the aqueous equilibrium [VO(H2O)5]²⁺ + NH2OH ⇌ [VO(NH2OH)(H2O)4]²⁺ + H2O, ligand, in any protonation state: hydroxylamine
functional: r2SCAN-D4/SMD//B3LYP-D4 with 12 explicit outer waters
remark: the same calculation in ωB97M-V/SMD missed its lab check; the method's mean absolute error on like measurements is 2.9 log units; a structure keeps a stray imaginary mode
log10 of the binding constant at 25 °C: 4.4

α-cristobalite SiO₂(101) surface with 4.9 single silanol groups per nm², band of the antisymmetric N-C stretch of CH3 bonded to N (mixed with the rock of CH3 bonded to N; the lower in wavenumber of 2 such; one mode per cell) at the reacting site after the step O-Mo(NMe2)3* → O-MoH(NMe2)2* + MeN=CH2 (earlier: Mo(NMe2)4 binds at O-H and loses NMe2 as HNMe2), simulation cell of 1.6 nm²
functional: rev-vdW-DF2
remark: the product may have lower forms
mean length of the stretching bonds: 1.467 Å

fluorinated MgO(111), with 13.1 F per nm², reaction MgCl* + F* + HCl(g) → MgCl2* + HF(g) at a top Mg atom (originally bonded to 3 O and 3 F), 1.22 nm² cell
functional: RPBE//r2SCAN+rVV10
remark: not checked against measurements; a state may be metastable
reaction energy of the ligand's uptake: 1.07 eV

monoclinic HfO₂(001) after fluorination, with 7.6 F atoms/nm² in bridge sites, surface Hf atom (bonded to 4 O and 2 F, and to O of the adsorbate; 1.1 Å below the adsorbate-free surface's top heavy atom; one of 2 alike) beside intact adsorbed Mo(CO)6, coverage = 0.95/nm2
functional: r2SCAN+rVV10
remark: one of several forms of this termination; the surface is metastable, as it has a lower form
shortest bond length Hf-O: 1.93 Å
longest bond length Hf-O: 2.19 Å
shortest bond length Hf-F: 2.11 Å
longest bond length Hf-F: 2.15 Å
bond length Hf-O (to the adsorbate): 2.55 Å

HfZrO₄ [Pc], N(O)-N(O) associate, polar orthorhombic phase, Hf and Zr in alternate (001) planes, charge +3, spin 1/2, on the O site with 2 Hf and 1 Zr at a mean 2.11 Å and the O site with 2 Hf and 2 Zr at a mean 2.19 Å, about C1 symmetry, nucleus: O with 1 Hf at 2.01 Å and 2 Zr at 2.05 to 2.13 Å, 2.89 Å from the atom with the most spin
functional: HSE06 hybrid DFT
principal ¹⁷O hyperfine value (smallest in size): -3.82 MHz
principal ¹⁷O hyperfine value (middle in size): -3.97 MHz
principal ¹⁷O hyperfine value (largest in size): -11.3 MHz
core-polarization part of the isotropic ¹⁷O hyperfine coupling: 1.77 MHz

•N≡Si2Ga dangling bond with an added F, near the interface of Si₃N₄ on polar-face GaN, 1.3 Å deep in a-Si₃N₄ on Ga-face GaN (0001), interface 1
functional: TASK
remark: one site in one model; shallow levels aren't counted; a lower structure may be missing; the passivant doesn't stay bonded at the defect; the defect moves or rebonds away from this site
stable charge with the Fermi level at the VBM of GaN: -1 e
stable charge with the Fermi level at the CBM of GaN: -2 e

In-Ga-Zn oxide (amorphous, 3:2:1 metal atomic ratio), O atom (bonded to 3 In and 1 Ga at 1.89 to 2.36 Å), undefected host, quenched structure no. 5
functional: HSE06 on r2SCAN geometries
remark: such values missed their lab check; a learned potential made the glass
quadrupole coupling C_Q of ¹⁷O: 3.34 MHz

β-Ga₂O₃ [C2/m], F(O)-Fe(Ga) associate, minimum-energy configuration at every charge state
functional: HSE06 hybrid DFT
remark: the supercell may bias an open shell's anisotropy; not checked against measurements
change in formation energy at a hydrostatic volume change of -1.5% (charge 0): 95 meV
change in formation energy at a hydrostatic volume change of +1.5% (charge 0): -96 meV
change in formation energy at -2% biaxial strain in the (001) plane (charge 0): 187 meV
change in formation energy at +2% biaxial strain in the (001) plane (charge 0): -211 meV
change in formation energy at -1% strain under uniaxial stress along [100] (charge 0): 9 meV
change in formation energy at +1% strain under uniaxial stress along [100] (charge 0): -9 meV

F on O's site in amorphous InGaZnO4, at an O site originally bonded to Ga at 1.84 Å, Zn at 1.96 Å, In at 2.19 Å
functional: r2SCAN meta-GGA
remark: a learned potential made the glass; not checked against measurements; one site in one model
Fermi level, counted upwards from the conduction band minimum, at which the ion takes two electrons and parts into a neutral O vacancy and a distant ion (charge +1): 0.99 eV

uncovered (110) face of molybdenum, band of the umbrella of CH3 bonded to Al (one mode per cell) at the reacting site after the step AlHMe2 → AlMe2* + H*, simulation cell of 1.1 nm²
functional: rev-vdW-DF2
remark: not checked against measurements; the product may have lower forms
infrared intensity (per cell, field normal to the surface): 2.1 km/mol

an intermediate of the gas-phase reaction Mo(N(CH3)2)4 + cyclo[NHSiH2NHSiH2] → Mo(NHSiH2NHSiH2N(CH3)2)(N(CH3)2)3, singlet, with both the old and the new bonds; second reactant: a molecular model of a silazane ring of two Si; surface modeled: silicon nitride
functional: ωB97X-D3(BJ)
total Hirshfeld charge on the first reactant's atoms: 0.28 e

TiSi2 [Cmcm], Zn migration by the vacancy mechanism, on Si's site, paired with a vacancy of Si, axes a < c < b
functional: PBEsol on r2SCAN geometries
remark: not checked against measurements; activation energies built on it missed their lab check
migration barrier (along [100]): 0.68 eV
upper bound on the migration barrier (within the (010) plane): 0.69 eV
upper bound on the migration barrier (in all three dimensions): 1.93 eV
top of the highest hop in which the guest moves (above the lowest guest-vacancy pair): 0.60 eV

palladium diffusion along the coincidence-site-lattice interface between iridium (111) and titanium-terminated TiN(111), commensurate 16:13 interface supercell, rotated 13.9°, TiN strained 0.8%/0.8%
functional: DFT (PBEsol)
remark: the same calculation in r2SCAN missed its lab check; an idealized interface
energy of the substitutional Pd above the most stable state of Pd there: 0.00 eV

gaseous GaMe2F, name: fluorodimethylgallium
functional: binary-encounter-Bethe (BEB) theory on G0W0 levels//ωB97X-D3(BJ)
remark: not checked against measurements
total electron-impact ionization cross section at 100 eV: 10.3 Å²
total electron-impact ionization cross section at 200 eV: 8.66 Å²
total electron-impact ionization cross section at 500 eV: 5.47 Å²
total electron-impact ionization cross section at 1000 eV: 3.46 Å²

amorphous In-Zn oxide (In:Zn = 1:5), Zn atom (bonded to 4 O; 3.58 Å from the defect) at an O vacancy holding one H (charge +1; as H on metal; the missing O was bonded to 2 In and 2 Zn; nearest metals Zn at 1.9 Å, In at 2.2 Å, In at 2.4 Å, Zn at 2.7 Å and Zn at 3.6 Å)
functional: r2SCAN meta-GGA
remark: such values missed their lab check; a learned potential made the glass
quadrupole coupling C_Q of ⁶⁷Zn: 15.4 MHz
field-gradient asymmetry η: 0.27

the reaction CHCHCHCCCH* → CHCHCHCC* + CH* on Si-terminated hexagonal MoSi2(10-11)
functional: harmonic transition-state theory on optB88-vdW//rev-vdW-DF2
remark: the same calculation in rev-vdW-DF2 missed its lab check on barriers
log10 of the forward rate constant in s⁻¹ (200 °C): -2.6
log10 of the forward rate constant in s⁻¹ (300 °C): 0.2
log10 of the forward rate constant in s⁻¹ (400 °C): 2.2

NiSi2 [Fm-3m], Ag on Si's site
functional: optB86b-vdW on r2SCAN geometries
remark: not checked against measurements
solution energy (against bulk Ag and bulk Si): 0.37 eV

clean Al(111) surface after addition of 29.0 H/nm², recoil ejection of Al from the surface, kick along the outward normal to the Al atom, which has 6 Al-H and 1 Al-Al bonds to the surface and lies 1.93 Å below the highest atom, 0.83 nm² cell at 0 K
functional: r2SCAN molecular dynamics
remark: this method missed its lab check on differences between elements' cohesive energies; it passes close to another atom
threshold recoil energy (at which the Al leaves as AlH3): 6.23 eV

interstitial B at the Σ9 (221)[1-10] symmetric tilt grain boundary in CsCl-type NiAl, GB area per B atom 0.25 nm², pulled perpendicular to the GB at 0 K with Poisson contraction suppressed, GBs spaced 14 Å apart in a 56-site bicrystal of minimum transverse size 4.0 Å, strain referred to the length L_0 of the pure bicrystal
functional: r2SCAN meta-GGA
remark: a lower structure of the boundary may exist; a rearranged structure's, as it gave way in part first, so it may depend much on the loading steps
distance between the Al-Ni neighbours that the load stretches most (at the highest stress): 4.72 Å
radius of the largest void, to the nearest nucleus (at the highest stress): 2.5 Å
largest lateral slip between neighbouring atoms (at the highest stress): 1.8 Å

IrAl [Pm-3m], Sb migration by the vacancy mechanism, on Al's site, paired with a vacancy of Al
functional: optB86b-vdW on r2SCAN geometries
remark: not checked against measurements; may not be converged with the cell's size
solute-vacancy binding energy (positive if they attract): 0.65 eV

HfSiO₄ [I4₁/amd], P(Si)-Si(Hf) associate, charge +1, atom: Si with 5 O at 1.75 to 1.88 Å and 1 Si at 2.56 Å, part of the defect
functional: r2SCAN ΔSCF
remark: such values missed their lab check; the frozen core may make Si's shifts 10 to 20% too large
core-level Si 2p binding-energy shift (relative to the perfect crystal): 2.68 eV
initial-state part of the Si 2p shift (relative to the perfect crystal): 3.04 eV
final-state (screening) part of the Si 2p shift (relative to the perfect crystal): -0.36 eV

a-In-Ga-O (cation ratio In:Ga = 2:1), O atom (bonded to 2 In and 2 Ga at 1.88 to 2.27 Å), undefected host, quenched structure no. 5
functional: r2SCAN meta-GGA
remark: such values missed their lab check; a learned potential made the glass
quadrupole coupling C_Q of ¹⁷O: 1.57 MHz
field-gradient asymmetry η: 0.39

MnCl2(10-14), reaction Mn* + Cl* + HCOOH(g) → Mn(HCOO)* + HCl(g) at a top Mn atom (originally bonded to 5 Cl), 1.58 nm² cell
functional: RPBE//r2SCAN+rVV10
remark: not checked against measurements
reaction energy of the ligand's uptake: 0.45 eV

(111) surface of germanium with every outermost atom terminated by a single hydrogen atom, etch step (*Ge)SiI3 → *GeI + SiI2(g) (SiI2 leaving), in-plane cell area of 1.25 nm²
functional: RPBE//r2SCAN+rVV10
remark: r2SCAN+rVV10 missed its lab check on barriers
activation barrier: 1.20 eV
reverse barrier (from the adsorbed products): 0.46 eV
overall barrier (largest rise from any state to a later one, desorption included): 1.20 eV